First-principles data

BiTaO4(010)/BaAgSb(0001) interface by r2SCAN+rVV10 -> W_sep 1.64 J m⁻², shortest interatomic distance across the interface 2.49 angstrom, interface dipole 1.07 eV
δ-NbN(100)/GeSb2Te4(0001) interface by r2SCAN+rVV10 (remark: this method failed a lab check: work of separation) -> W_sep 0.70 J m⁻²